DFT results

amorphous SiO2 with 4.1 OH per nm², reaction O-H* + Mo(PhEt)2 → O-Mo(PhEt)(PhEt·H)* (Mo(PhEt)2 = bis(ethylbenzene)molybdenum) at a full inhibitor layer of trimethoxy(propyl)silane (bound by Si(nPr)(OMe)3 + H* → SiC5H13O2* + CH4O; 2.8 per nm²), less one molecule per cell,, 1.45 nm² cell by rev-vdW-DF2//r2SCAN+rVV10 (remark: not checked against measurements; an unconfirmed saddle; one patch of a glass that a learned potential made; the slab has a lower form) → transition-state energy relative to the separated reactants 0.90 eV, ETS − EIS, with the adsorbed state as initial state (IS) 1.72 eV, TS energy on the inhibited surface relative to that on the uninhibited surface, each at its best site 0.95 eV